Computed values

We ran r²SCAN, averaged at 300 K on La2SrH4O2 (space group I4/mmm, #139) and found that its direction-averaged hole mass is 0.60 m0.
We ran r²SCAN+rVV10, averaged at 300 K on PbSe (space group Cmcm) and found that its direction-averaged hole mass is 0.23 m0. When PbSe (Fm-3m) is measured, the hole mass is 0.34 m_e (300 K).
We ran a calculation of effective masses (r²SCAN on HSE06+D3's structure, without spin-orbit coupling) on YCuTe2 (space group P3m1) and found that its direction-averaged hole mass is 0.43 m0, its m*_DOS,e is 1.44 m0, its electron effective mass in the lightest direction is 0.44 m0, its heaviest principal electron mass is 0.82 m0, its CB to CB+1 separation ΔE at the CBM k-point is 1.99 eV and its hole DOS mass is 0.94 m0.
When Mn2CaN2 (space group P-3m1, #164) is calculated with r²SCAN, averaged at 300 K, the direction-averaged hole mass is 0.75 m0.
We ran r²SCAN, averaged at 300 K on NbS2Br2 (space group C2/m, #12) and found that its direction-averaged hole mass is 2.82 m0.
When CsGeIBr2 (space group P212121) is calculated with r²SCAN+rVV10, averaged at 300 K, the direction-averaged hole mass is 1.91 m0.
We ran r²SCAN, averaged at 300 K on PbSi2O6 (space group C2, #5) and found that its direction-averaged hole mass is 3.91 m0.
We ran r²SCAN, averaged at 300 K on scheelite-type LaAsO4 and found that its direction-averaged hole mass is 6.43 m0.